[HSE06-D3(BJ)//r²SCAN+rVV10] Si(100)-(2×1):H with one H per dimer atom, etch step (*Si)2(*SiH)SiBr + H2O(g) → (*Si)2SiBr(OH) + *SiH2 (H2O breaking the Si-Si dimer bond), 1.18 nm² cell (remark: not checked against measurements): pre-reaction adsorption energy (negative = favorable) = -0.26 eV, product energy relative to the separated reactants = -0.68 eV
[ωB97M-V//r²SCAN+rVV10] OH-terminated α-cristobalite SiO2(101), 4.9 single SiOH/nm², reaction O-VOCl2* + H2O → O-VOCl(OH)* + HCl (co-reactant's ligand exchange; following O-H* + VOCl3 → O-VOCl2* + HCl; the grafted V is bonded to one O of the surface), 1.63 nm² cell (remark: not checked against measurements): adsorption energy prior to reaction, negative for binding = -0.62 eV, reaction energy from separated reactants to separated products = 0.17 eV, reaction energy at the most stable site found, from separated reactants to separated products = 0.00 eV, product-complex energy relative to the separated reactants (products adsorbed, not yet desorbed) = -0.27 eV, desorption energy of the volatile product = 0.43 eV